Calculated properties

Calculations on Fᵢ in anatase (TiO₂) with r²SCAN (remark: the spin is unsure; a lower state may be missing; the guest may have taken a host atom's site) yield a no. of unpaired e⁻ (charge +2) of 1, a no. of unpaired e⁻ (charge +1) of 0.0 and an on-site magnetic moment of F in the +2 charge state, integrated over the PAW sphere of 0.00 μ_B.
With B2GP-PLYP-D3(BJ)//ωB97X-D3(BJ), we obtain for the appearance of O⁺ from gaseous BOBr under electron impact (co-products: BBr + 2 e⁻) (remark: not checked against measurements) a thermochemical threshold at 0 K of 22.04 eV.
With RPBE at r2SCAN's lattice, we obtain for the Hᵢ–Nᵢ center in 4H-SiC [P6₃mc] (4H polytype, charge 0, Cs symmetry, local vibrational mode: the 2nd highest of 8, a bend or wag of H across its bond to C) a harmonic vibrational frequency of 1469 cm-1.
With PBEsol, we obtain for a single Cu adatom on Mo(110) with both in-plane lattice constants reduced by 1.5% (remark: not checked against measurements) an activation energy for adatom hopping along the easiest direction of 0.260 eV.